First-principles data

formula, symmetry, case, theory, theoretical minimum direct band gap [eV], experiment
NaN3, R-3m, "(10-10) surface, 5.3 Å film", DFT-LDA, 2.124, -
InBP2, "R3m, No. 160", "(11-20) face, film 7.3 angstroms in thickness", GGA-PBEsol, 0.905, -
Sb2AsS2, "C2/m, No. 12", "2D slab, thickness 1 layer", HISS+SOC, 1.907, -
BaPdS2, "Cmcm, No. 63", -, HSEsol, 1.437, -
In3AlO6, "P-6m2, No. 187", -, DFT-LDA, 1.564, -
Sr2NF, -, "thin film exposing the (001) face, approx. thickness 13 Å, Cl instead of the outermost F", HSE06 hybrid DFT, 2.199, -
AgCu2PSe4, "I-42m, No. 121", -, DFT-LDA, 0.187, -
scheelite-type BaMoO4, -, "(001) face, film 12.6 angstroms in thickness", r2SCAN meta-GGA, 4.389, "bulk BaMoO4 (scheelite, I41/a): optical gap 4.5 eV (powder, ball-milled 5 h at 500 rpm, crystallite size 24 nm, UV-Vis absorption)"
LaAuAsH, "P3m1, No. 156", "(11-20) face, film 8.7 angstroms in thickness", GGA-PBEsol, 0.670, -
AcLaS4, Cm, "(010) surface, 5.2 Å film", HSE06 hybrid DFT, 3.600, -
HgZnTe2, "Pna21, No. 33", -, HSEsol, 0.896, -
MgGa2Te4, R-3m, "sheet, 2 layers", HSE06+D3, 0.792, -
CsRbTlSb, "Imm2, No. 44", "(010) face, film 6.2 angstroms in thickness", HSE06 hybrid DFT, 0.580, -
Pt4S2Se3Te3, "Cm, No. 8", "2D slab, thickness 1 layer", r2SCAN+D3(BJ), 0.772, -
Ti2N2S, "Cmc21, No. 36", "(010) face, film 8.9 angstroms in thickness", HSE06 hybrid DFT, 2.741, -
K5LiSb2, "R-3m, No. 166", -, HSE06 hybrid DFT, 1.239, -